| compound | case | theory | remark | mean energy of the majority-spin Te p level in the valence band (above the valence band edge) [eV] | bottom of the majority-spin Te p level in the valence band (above the valence band edge) [eV] | top of the majority-spin Te p level in the valence band (above the valence band edge) [eV] | filling of the majority-spin Te p level in the valence band [%] | share on Te of the majority-spin Te p level in the valence band [%] |
|---|---|---|---|---|---|---|---|---|
| AlN (P63mc) with Te on 6.25% of the N sites (3.0×10²¹ cm⁻³) | periodic array of neutral dopants, at the undoped r2SCAN lattice, no spin-orbit coupling | LAK on r²SCAN geometries | not checked against measurements; the structure may be peculiar to so small a cell | -0.09 | -0.64 | 0.24 | 100 | 41 |